Calculated properties

With r²SCAN+rVV10, we obtain for a 6-atom Pt cluster on CH$_{3}$-terminated Si(111), with one CH$_{3}$ per top-layer Si atom (energetically best arrangement flat on the substrate) (remark: may include a change of the surface itself) a shortest Pt-Pt internuclear distance in the cluster of 2.43 Å, a d$_{min}$ to surface H of 2.80 Å, a Q$_{Bader}$ of the cluster of -0.27 e, a net Hirshfeld spin moment of the cluster of 4.4 μ_B and a cluster–substrate binding energy excluding the relaxation of the detached cluster (positive = bound) of 1.18 eV.
With DFT-LDA, we obtain for HfO$_{2}$:Eu (Pca2₁, 12.5% cation-site substitution, 3.12% of O sites vacant for charge balance) (fully relaxed Hf$_{28}$Eu$_{4}$O$_{62}$ supercell, one special quasi-random structure) (remark: not checked against measurements; 4f levels left out) a calculated band-gap energy (counting any defect levels) of 3.8 eV.
With HSE, we obtain for a substitutional silicon impurity at the hafnium site next to an oxygen monovacancy in monoclinic HfO$_{2}$ in P2$_{1}$/c, No. 14 (charge -1, spin 1/2, on the O site with 3 Hf at a mean 2.08 Å, about C1 symmetry, nucleus: Hf with 6 O at 2.02 to 2.27 Å and 1 Si at 2.75 Å, 2.75 Å from the atom with the most spin) (remark: the isotropic part lacks core polarization) an isotropic hyperfine coupling constant of ¹⁷⁷Hf of 43.2 MHz and a ¹⁷⁷Hf anisotropic hyperfine parameter b (A∥ = a + 2b) of 8.19 MHz.
With LAK on r²SCAN geometries, we obtain for an O atom (bonded to 1 In and 3 Ga; 3.75 Å from the defect) at an O vacancy (charge +2; the missing O was bonded to 1 In and 2 Ga; nearest metals Ga at 2.1 Å, In at 2.1 Å, Ga at 2.2 Å, Ga at 2.6 Å and Ga at 3.4 Å) in indium gallium oxide (amorphous, 1 In per 2 Ga) (remark: such values missed their lab check; a learned potential made the glass; includes a lasting rearrangement of the glass) a ¹⁷O quadrupole coupling constant (C_Q) of -2.29 MHz.